BaZnF₄(100) slab [Cmc2₁], BaZnF₄ termination above BaZnF₄ by DFT (r2SCAN) -> γ_surf 0.54 J/m2
Ba2SrMoO6 [C2/m], (31-1) surface, ending in O over O and O by DFT (r2SCAN) -> γ_surf 0.77 J/m2
α-Cu₃V₂O₈(010) slab, a half-occupied layer of Cu termination above O by DFT (r2SCAN) -> γ_surf 0.79 J/m2
Pd₂Se(010) slab [C2/c], Se termination above 2 Pd by DFT (r2SCAN) -> γ_surf 0.77 J/m2
Mn4OF6 [P42/nmc], (201) surface, ending in 3 F over O, 3 F and 4 Mn by r2SCAN+U -> γ_surf 0.57 J/m2
zircon-type HoVO₄(100) slab, O termination above HoVO₂ by DFT (r2SCAN) -> γ_surf 0.67 J/m2
La3AlTiS7 [P63], (10-10) surface, ending in S over S and La by DFT (r2SCAN) -> γ_surf 0.77 J/m2
Ba₄IrO₆(02-21) slab [R-3c], a half-occupied layer of Ba₂Ir termination above O by DFT (r2SCAN) -> γ_surf 0.75 J/m2
Heusler Co₂TaAl(100) slab, a half-occupied layer of Co termination above TaAl by DFT (r2SCAN) -> γ_surf 3.27 J/m2
delta′-Ti₂N(110) slab [I4₁/amd], Ti₂N termination above Ti₂N by DFT (r2SCAN) -> γ_surf 2.95 J/m2
Sc₄PdAg₃(110) slab [P4/mmm], Sc₄PdAg₃ termination above Sc₄PdAg₃ by DFT (r2SCAN) -> γ_surf 1.24 J/m2
U₂PtC₂(110) slab [I4/mmm], U₂PtC₂ termination above U₂PtC₂ by DFT (r2SCAN) -> γ_surf 1.36 J/m2
La₆WO₁₂(0001) slab [R-3], 3 O termination above 3 O and 3 La by DFT (r2SCAN) -> γ_surf 0.70 J/m2
CaZn₂Sb₂(10-12) slab [P-3m1], Sb termination above Zn by r2SCAN+rVV10 -> γ_surf 0.63 J/m2
YScS3 [Pnma], (121) surface, ending in S over 2 S, S and S by DFT (r2SCAN) -> γ_surf 0.71 J/m2
CsVO₂(SeO₃) [P2₁], (001) facet, O termination above Se and Cs by DFT (r2SCAN) -> γ_surf 0.29 J/m2
Gd₂Au₂Sn(100) slab [P4/mbm], a half-occupied layer of Sn termination above Au by DFT (r2SCAN) -> γ_surf 1.04 J/m2
MgIn2F4 [C2/c], (010) surface, ending in 2 F over 2 In by DFT (r2SCAN) -> γ_surf 0.27 J/m2
Y₂MoO₆(110) slab [C2/c], a half-occupied layer of O termination above O, O, Mo, 2 O, Y, a half-occupied layer of O and Y by DFT (r2SCAN) -> γ_surf 0.90 J/m2
CaNi2As2 [I4/mmm], (101) surface, ending in half a plane of Ca over Ni by DFT (r2SCAN) -> γ_surf 1.01 J/m2
C₆H₆CuN₅(010) slab [Pmmn], 2 H (out of NH₂) termination above C, H, C, N (out of NH₂), CuC₂N₃, NH₂, C, C, H, H, C, C and NH₂ by r2SCAN+rVV10 -> γ_surf 0.18 J/m2
GeVO₂(10-11) slab [R-3m], a half-occupied layer of Ge termination above O by DFT (r2SCAN) -> γ_surf 0.77 J/m2
BiSb₃S₆(001) slab [P2₁/m], S termination above S and Sb by r2SCAN+rVV10 -> γ_surf 0.29 J/m2
CaBe₂As₂(10-11) slab [P-3m1], Be termination above As by DFT (r2SCAN) -> γ_surf 0.47 J/m2